Computed values

* bare TiN(100) surface, Mo(CO)6 adsorbed on a full inhibitor layer of 2,2,6,6-tetramethyl-3,5-heptanedione (enol) (bound by Hthd → C11H19O2* + ½ H2; 1.7 per nm²), less one molecule per cell,, 1.78 nm² cell: r2SCAN+rVV10 (remark: its electronic state is in doubt) shortest distance from the molecule's O to the surface's Ti 2.12 Å, shortest distance from the molecule's C to the surface's Ti 2.12 Å, height of the precursor's Mo above the undisturbed layer's top heavy atom -2.0 Å, net Bader charge of the adsorbed molecule -1.42 e
* bare (001) face of TiSi2 in the C54 structure (Strukturbericht notation), methoxo(methyl)bis(methylcyclopentadienyl)hafnium adsorbed, 1.57 nm² cell: r2SCAN+rVV10 (remark: a lower, reacted state exists; the slab has a lower form) shortest distance from the molecule's O to the surface's Ti 2.02 Å, shortest distance from the molecule's C to the surface's Ti 2.64 Å, elongation of the molecule's most stretched Hf-O bond on adsorption 13 %, net Bader charge of the adsorbed molecule -0.30 e